Calculated properties

At the DFT-r2SCAN level, As at an Si lattice site, negative Frank partial (vacancy type), in elemental silicon [Fd$\bar{3}$m, No. 227] (Burgers vector 1/3⟨111⟩, line along ⟨110⟩, fault plane (111), core structure: 5/7 ring, with every atom fourfold, one defect per 15.4 Å of line) (remark: this method missed its lab check) shows a binding energy to the dislocation (positive if they attract, Fermi level 0.15 eV above the valence band) of 0.35 eV and a binding energy to the dislocation (positive if they attract, Fermi level 0.54 eV above the valence band) of 0.35 eV.